Q: What does PBEsol give for NbZrW (Imma)?
A: The average DOS within approximately ±0.2 eV of the Fermi level is 0.777 states/eV per atom, the VRH shear modulus G is 55.84 GPa, the E_VRH is 151.4 GPa, the isotropically averaged Drude plasma energy is 3.854 eV, the bulk resistivity × MFP, directional mean is 13.73 10⁻¹⁶ Ω m² and the ν (Hill average) is 0.355.

Q: What does PBEsol give for VWNbC3 (Imm2)?
A: The average DOS within approximately ±0.2 eV of the Fermi level is 0.499 states/eV per atom, the VRH shear modulus G is 210.7 GPa, the E_VRH is 524.4 GPa, the isotropically averaged Drude plasma energy is 6.762 eV, the bulk resistivity × MFP, directional mean is 6.579 10⁻¹⁶ Ω m² and the ν (Hill average) is 0.245.

Task: estimate the WC+SOC result for Cu2PdZn4 (I4/mmm) (on the lattice of Ir2PdZn4).
Answer: average DOS within approximately ±0.2 eV of the Fermi level 0.376 states/eV per atom

Task: estimate the r2SCAN+SOC result for A15 tantalum metal.
Answer: average DOS within approximately ±0.2 eV of the Fermi level 0.773 states/eV per atom